1. FrGd2CuS4 in No. 63: r²SCAN+rVV10 Gd-site μ_spin magnitude (incl. SOC) 6.93 μ_B
2. Mn5Rh6Al in No. 71: DFT (r2SCAN) per-atom electron population of the occupied Mn(3d) states 5.5, Mn 3d-band center vs. EF (occupied states) -2.68 eV, per-atom electron population of the occupied Rh(4d) states 8.5, Rh 4d-band center vs. EF (occupied states) -2.60 eV, per-atom electron population of the occupied Al(3p) states 2.3, Al 3p-band center vs. EF (occupied states) -3.71 eV